Computed values

free pair of neutral magnesium and technetium atoms, lowest electronic state found, head-on collision, by centre-of-mass energy by scalar-relativistic r2SCAN (remark: not checked against measurements) → distance of closest approach (at 300 eV) 0.727 Å, distance of closest approach (at 1000 eV) 0.503 Å, distance of closest approach (at 3000 eV) 0.3321 Å
breakdown of Al(CH2CHCH2)(C2H5) already adsorbed on Al/Ir-terminated IrAl(110) into Al(C2H5)* and CH2CHCH2* by harmonic transition-state theory on rev-vdW-DF2 (remark: this method missed its lab check on barriers) → log10 of the forward rate constant in s⁻¹ (200 °C) 10.3, log10 of the forward rate constant in s⁻¹ (300 °C) 10.8, log10 of the forward rate constant in s⁻¹ (400 °C) 11.1, log10 of the backward rate constant in s⁻¹ (300 °C, per site at unit coverages) 5.8
coincidence interface of Cu(111) with two sheets of graphene, matched at 12:13 surface cells, rotated by 16.1°, graphene strained by -1.5% and -1.5% by r2SCAN+rVV10 (remark: the same calculation in r2SCAN missed its lab check; an idealized interface) → work of adhesion 0.49 J/m²
one Cu atom adsorbed on two Nb monolayers grown pseudomorphically on W(110) by transition-state theory on r2SCAN+rVV10 (remark: not checked against measurements; the added element's arrangement is assumed) → rate per path of hopping in the easiest direction (25 °C) 5.2e+07 s⁻¹, rate per path of hopping in the easiest direction (100 °C) 3.9e+08 s⁻¹, rate per path of hopping in the easiest direction (250 °C) 3.9e+09 s⁻¹, rate per path of hopping in the easiest direction (400 °C) 1.4e+10 s⁻¹